Simulation summary

Formula  Space group  System  Theory  Strain perpendicular to the (0001) plane [%]
rhombohedral Fe2Co4InAl  R-3m, rhombohedral  biaxial ε∥ = +3.6%, (0001) plane  PBEsol  -2.080
trigonal Ag2LiCl2Br  P3m1, trigonal  biaxial ε∥ = +1.5%, (0001) plane  PBEsol  -1.991
rhombohedral HgZnSeTe  R3m, rhombohedral  biaxial ε∥ = +2.4%, (0001) plane  PBE  -1.568
trigonal InY2AlN4  P3m1, trigonal  biaxial ε∥ = +1%, (0001) plane  PBEsol  -1.398
Ga2NP  P3m1  +3% biaxial strain in the (0001) plane  PBEsol  -1.578
trigonal TaSnSe4  P-3m1, trigonal  biaxial ε∥ = +3%, (0001) plane  PBE+D3(BJ)  -1.956
ZnMn3O7  R-3  -1% biaxial strain in the (0001) plane  PBEsol  1.108
trigonal TiSi3C4  P3m1, trigonal  biaxial ε∥ = +0.8%, (0001) plane  PBEsol  -0.303
hexagonal Ti4CdSnC2  P-6m2, hexagonal  biaxial ε∥ = -1.2%, (0001) plane  LDA  0.633
Cd2AsCl  P3m1  +1.2% biaxial strain in the (0001) plane  PBE  -1.216
trigonal Zr4Ge3Sn  P3m1, trigonal  biaxial ε∥ = +2.4%, (0001) plane  PBEsol  -1.938
rhombohedral LuMnNi4In2  R-3m, rhombohedral  biaxial ε∥ = -0.8%, (0001) plane  PBE  0.734
trigonal Mo4SSe5Te2  P3m1, trigonal  biaxial ε∥ = +1.6%, (0001) plane  PBE+D3(BJ)  -0.652
trigonal Ti2Mo5CrN8  P3m1, trigonal  biaxial ε∥ = +1%, (0001) plane  PBE  -0.550
Mo2GaC MAX phase  -  biaxial ε∥ = -0.75%, (0001) plane  PBEsol  0.852
rhombohedral TaNbMn2Ru4  R-3m, rhombohedral  biaxial ε∥ = -3%, (0001) plane  PBE  2.604
trigonal SnMoS2Se2  P3m1, trigonal  biaxial ε∥ = +1.6%, (0001) plane  PBE+D3(BJ)  -1.397
Ta2Nb2CN3  P-6m2  +0.8% biaxial strain in the (0001) plane  PBE  -0.749
2H-WSe2  P63/mmc  -2% biaxial strain in the (0001) plane  PBE+D3(BJ)  0.790
hexagonal Cu6ZnGe  P-6m2, hexagonal  biaxial ε∥ = +1.6%, (0001) plane  PBEsol  -1.118
rhombohedral Zn2NCl  R3m, rhombohedral  biaxial ε∥ = -2%, (0001) plane  PBE+D3(BJ)  1.051
In2GaAlO6  P-6m2  -0.75% biaxial strain in the (0001) plane  PBEsol  0.678
trigonal NbMoS3Se  P3m1, trigonal  biaxial ε∥ = +1.2%, (0001) plane  PBE+D3(BJ)  -0.357
trigonal PdTeSe  P3m1, trigonal  biaxial ε∥ = -1.5%, (0001) plane  PBE+D3(BJ)  1.782
rhombohedral ReSTe  R3m, rhombohedral  biaxial ε∥ = +1%, (0001) plane  r2SCAN+D3(BJ)  -1.063
BiSbSe2Te  R3m  -1.5% biaxial strain in the (0001) plane  PBE+D3(BJ)  1.639
LiNbO3-type TiFeO3  -  biaxial ε∥ = -1%, (0001) plane  PBE  1.074
trigonal HfZr3Nb2N6  P3m1, trigonal  biaxial ε∥ = -0.5%, (0001) plane  PBEsol  0.450
hexagonal Nb3AlC2  P63/mmc, hexagonal  biaxial ε∥ = +1%, (0001) plane  r2SCAN  -0.719
rhombohedral Sc6InN7  R-3m, rhombohedral  biaxial ε∥ = +1.5%, (0001) plane  PBEsol  -0.723
trigonal CdZn5S6  P3m1, trigonal  biaxial ε∥ = +2%, (0001) plane  PBE  -1.201
rhombohedral CdZnSeTe  R3m, rhombohedral  biaxial ε∥ = +1.6%, (0001) plane  PBE  -1.060